{"formula": "Cs2O", "sg": "R-3m", "case": "-3% biaxial strain in the (0001) plane, other dimensions held", "xc": "GGA-PBE", "energy relative to the unstrained cell [meV/atom]": 6.622, "mean in-plane stress, positive in tension [GPa]": -0.878}
{"formula": "InGaAs2", "sg": "R3m", "case": "(0001) biaxial strain, ε = -1.5%", "xc": "GGA-PBE", "energy relative to the unstrained cell [meV/atom]": 4.534, "mean in-plane stress, positive in tension [GPa]": -1.815}
{"formula": "β-CsCl", "case": "+2% [110] uniaxial strain", "xc": "revPBE+D3", "energy relative to the unstrained cell [meV/atom]": 0.939, "uniaxial stress, positive in tension [GPa]": 0.327}
{"formula": "1T-HfS2", "sg": "P-3m1", "case": "(0001) biaxial strain, ε = -1%", "xc": "DFT-LDA", "energy relative to the unstrained cell [meV/atom]": 2.531, "mean in-plane stress, positive in tension [GPa]": -1.859}
{"formula": "Sn2GeSi3N8", "sg": "Pm", "case": "(001) biaxial strain, ε = -1%", "xc": "GGA-PBEsol", "energy relative to the unstrained cell [meV/atom]": 2.552, "mean in-plane stress, positive in tension [GPa]": -3.128}
{"formula": "ZrSiTe", "sg": "P4/nmm", "case": "-0.5% biaxial strain in the (100) plane", "xc": "r2SCAN+rVV10", "energy relative to the unstrained cell [meV/atom]": 0.511, "mean in-plane stress, positive in tension [GPa]": -0.674}
{"formula": "KLaTi2O6", "sg": "Amm2", "case": "(001) biaxial strain, ε = +0.5%", "xc": "RPBE", "energy relative to the unstrained cell [meV/atom]": 0.444, "mean in-plane stress, positive in tension [GPa]": 1.474}
{"formula": "stannite-type Cu2ZnSnSe4", "case": "(110) biaxial strain, ε = -2.4%", "xc": "MACE-MPA-0 (machine-learned potential)", "energy relative to the unstrained cell [meV/atom]": 8.341, "mean in-plane stress, positive in tension [GPa]": -2.341}
{"formula": "wurtzite InN", "sg": "P6_3mc", "case": "(0001) biaxial strain, ε = +3%", "xc": "GGA-PBEsol", "energy relative to the unstrained cell [meV/atom]": 20.04, "mean in-plane stress, positive in tension [GPa]": 6.776}
{"formula": "marcasite FeS2", "case": "(001) biaxial strain, ε = -1%", "xc": "GGA-PBE", "energy relative to the unstrained cell [meV/atom]": 3.021, "mean in-plane stress, positive in tension [GPa]": -3.480}
{"formula": "chalcopyrite ZnGeAs2", "case": "under uniaxial strain of +1.5% in the [001] direction, other dimensions fixed", "xc": "PBE+D3(BJ)", "energy relative to the unstrained cell [meV/atom]": 1.461, "uniaxial stress, positive in tension [GPa]": 1.503}
{"formula": "Sb2Te3", "sg": "R-3m", "case": "(0001) biaxial strain, ε = -1%", "xc": "PBEsol+D3", "energy relative to the unstrained cell [meV/atom]": 1.641, "mean in-plane stress, positive in tension [GPa]": -0.794}
{"formula": "Sc3InAlN5", "sg": "R3m", "case": "(0001) biaxial strain, ε = +2.4%", "xc": "PET-OMat-S (machine-learned potential)", "energy relative to the unstrained cell [meV/atom]": 17.56, "mean in-plane stress, positive in tension [GPa]": 10.03}
{"formula": "Sn2S3Se", "sg": "Imm2", "case": "+2.4% [100] uniaxial strain", "xc": "r2SCAN meta-GGA", "energy relative to the unstrained cell [meV/atom]": 3.047, "uniaxial stress, positive in tension [GPa]": 1.659}
{"formula": "PbSnSeTe", "sg": "P4/mmm", "case": "-1% [110] uniaxial strain", "xc": "GGA-PBE", "energy relative to the unstrained cell [meV/atom]": 1.173, "uniaxial stress, positive in tension [GPa]": -1.193}
{"formula": "Mg3Zn5O8", "sg": "P3m1", "case": "applied [11-20]–[0001] shear of +4.5%", "xc": "rigid-ion Morse (force field)", "energy relative to the unstrained cell [meV/atom]": 3.063, "shear stress [GPa]": 1.850}